Computed values

rhombohedral MgAlInO₄ (No. 160) by SevenNet-0 (machine-learned potential) => single-crystal elastic constant C44 60.24 GPa, Poisson's ratio νH in the Hill approximation 0.331, isotropic aggregate VP 6.978 km s⁻¹, vt (polycrystal) 3.507 km s⁻¹, Debye temperature derived from elastic moduli 518.0 K
rhombohedral MgPb₆Se₇ (No. 166) by GFN1-xTB (tight binding) => single-crystal elastic constant C44 56.86 GPa
HgZn3Se4 (P3m1) by PET-OMAD-S (machine-learned potential) => single-crystal elastic constant C44 19.60 GPa, Poisson's ratio νH in the Hill approximation 0.325, isotropic aggregate VP 3.757 km s⁻¹, vt (polycrystal) 1.912 km s⁻¹, Debye temperature derived from elastic moduli 221.6 K
rhombohedral Al₄CdAs₄S (No. 160) by PET-OMat-S (machine-learned potential) => single-crystal elastic constant C44 30.04 GPa, Poisson's ratio νH in the Hill approximation 0.269, isotropic aggregate VP 5.353 km s⁻¹, vt (polycrystal) 3.008 km s⁻¹, Debye temperature derived from elastic moduli 345.6 K
palladium (Pd) by GGA-PBE => single-crystal elastic constant C44 63.25 GPa, Poisson's ratio νH in the Hill approximation 0.383, isotropic aggregate VP 4.413 km s⁻¹, vt (polycrystal) 1.923 km s⁻¹, Debye temperature derived from elastic moduli 260.4 K; vs experiment: C44 71.73 GPa (cubic, single crystal, 300 K), Poisson's ratio 0.39 (296 K, annealed), longitudinal speed of sound 4.64 km/s (cubic, 0 K), transverse speed of sound 1900 m/s (fcc), Debye temperature 274 K (low-temperature value)
rhombohedral CrKSSe (No. 160) by PET-OMat-S (machine-learned potential) => single-crystal elastic constant C44 28.14 GPa, Poisson's ratio νH in the Hill approximation 0.241, isotropic aggregate VP 4.864 km s⁻¹, vt (polycrystal) 2.842 km s⁻¹, Debye temperature derived from elastic moduli 333.6 K
LaRh5 (P6/mmm) by PET-OMat-S (machine-learned potential) => single-crystal elastic constant C44 59.53 GPa, Poisson's ratio νH in the Hill approximation 0.335, isotropic aggregate VP 4.834 km s⁻¹, vt (polycrystal) 2.408 km s⁻¹, Debye temperature derived from elastic moduli 309.1 K
hexagonal GaPt₂ (No. 189) by PET-OMat-S (machine-learned potential) => single-crystal elastic constant C44 55.28 GPa, Poisson's ratio νH in the Hill approximation 0.416, isotropic aggregate VP 3.801 km s⁻¹, vt (polycrystal) 1.438 km s⁻¹, Debye temperature derived from elastic moduli 195.9 K
trigonal AlGa₂P₃ (No. 156) by PET-MAD-S 1.6+D3(BJ) (machine-learned potential) => single-crystal elastic constant C44 43.04 GPa, Poisson's ratio νH in the Hill approximation 0.251, empirically predicted hardness HV 7.414 GPa, isotropic aggregate VP 6.416 km s⁻¹, vt (polycrystal) 3.702 km s⁻¹, Debye temperature derived from elastic moduli 450.5 K
trigonal AlGa₃Sb₄ (No. 156) by PET-OMAD-S+D3(BJ) (machine-learned potential) => single-crystal elastic constant C44 22.59 GPa, Poisson's ratio νH in the Hill approximation 0.287, empirically predicted hardness HV 4.026 GPa, isotropic aggregate VP 4.054 km s⁻¹, vt (polycrystal) 2.216 km s⁻¹, Debye temperature derived from elastic moduli 243.3 K
trigonal AlMgLiF₆ (No. 163) by SevenNet-0 (machine-learned potential) => single-crystal elastic constant C44 58.35 GPa, Poisson's ratio νH in the Hill approximation 0.246, isotropic aggregate VP 6.832 km s⁻¹, vt (polycrystal) 3.967 km s⁻¹, Debye temperature derived from elastic moduli 603.2 K
HfVCSi (R3m) by SevenNet-l3i5 (machine-learned potential) (remark: doubtful: it relaxed to a cell whose proportions differ from the given one's by over 8%) => single-crystal elastic constant C44 87.37 GPa, Poisson's ratio νH in the Hill approximation 0.334, isotropic aggregate VP 5.993 km s⁻¹, vt (polycrystal) 2.990 km s⁻¹, Debye temperature derived from elastic moduli 419.8 K